Computed values

## tetragonal MnCoNbSi2 [I-4m2]
MACE-MPA-0 (machine-learned potential) results
remark: not the ground state
K0: 188 GPa

## tetragonal Fe5PtNi2 [I4/mmm]
HSE results
formation energy from the elements: -0.3 eV per atom

## Mg3La3IrPd2 [P-62m]
r²SCAN results
DOS within ~0.2 eV of EF: 0.659 states/eV per atom

## tetragonal W2FePt9 [P4/mmm]
HISS results
total magnetic moment per atom: 0.2 μB per atom